DFT results

At the r²SCAN+rVV10 on rev-vdW-DF2 geometries level, an ordered monolayer of the carboxylic acid C7H6O2 (R-COOH → RCOO* + ½ H2, R = phenyl) on bare (111)-oriented iridium surface (grafting density 5.24 molecules/nm², 2 per simulation cell) (remark: not checked against measurements; a thicker slab probably binds a little more strongly) shows an energy of reaction per attached molecule starting from the unfunctionalised substrate and the gas (negative if downhill) of -1.30 eV.
According to optB88-vdW//rev-vdW-DF2, SiClOCH3(ads) → SiOCH3(ads) + Cl(ads) on clean Si-terminated ZrSi2(021), axes c < a < b (remark: the same calculation in rev-vdW-DF2 missed its lab check) has an activation energy (E_a) relative to the adsorbed reactant state of 0.47 eV.
At the r²SCAN molecular dynamics level, a recoiling Mo atom in MoS2 (2H polytype, bonded to 6 S, 150-atom cell at 0 K, at r2SCAN+rVV10's lattice, kicked along [1 -0.71 -0.29 -0.73], 24° from pointing at a bonded neighbour, on a line that passes 1.0 Å from the S atom 2.2 Å ahead) (remark: not checked against measurements; run without spin, though a magnetic state lies lower) shows a stored energy of the relaxed damage for a recoil energy of 20.6 eV of 8.67 eV.
At the r²SCAN molecular dynamics level, the recoil ejection of SiCl(OH) from the surface of α-quartz SiO2(0001) originally carrying 9.7 geminal silanols per square nanometre, with Cl in place of OH at 0.7 per square nanometre (21.83 eV recoil of SiCl(OH) as a whole along the outward surface normal, 2 Si-O bonds to the surface, Si 1.60 Å below the highest atom, 1.44 nm² cell, 0 K, single trajectory, departing fragment = kicked atoms plus any ligands still attached, minus any atoms that broke away) shows a sphere-integrated spin magnetization of the escaping fragment at 7.49 fs of 0.00 μ_B, a sphere-integrated spin magnetization of the escaping fragment at 15.15 fs of 0.00 μ_B, a sphere-integrated spin magnetization of the escaping fragment at 24.83 fs of 0.00 μ_B, a sphere-integrated spin magnetization of the escaping fragment at 35.63 fs of 0.00 μ_B, a sphere-integrated spin magnetization of the escaping fragment at 50.92 fs of 0.00 μ_B and a sphere-integrated spin magnetization of the escaping fragment at 68.92 fs of 0.25 μ_B.